First-principles data

ferroelectric orthorhombic HfO2, Ta incorporated on the Hf sublattice (TaHf), charge 0, spin 1/2, about C1 symmetry, nucleus: Hf with 7 O at 2.04 to 2.25 Å, 3.52 Å from the atom with the most spin / HSE06 (remark: hardly checked against measurements for such a metal; the electron may be partly the host's own; the isotropic part lacks core polarization) / A_iso(¹⁷⁷Hf): 11.1 MHz / ¹⁷⁷Hf anisotropic hyperfine parameter b (A∥ = a + 2b): -0.31 MHz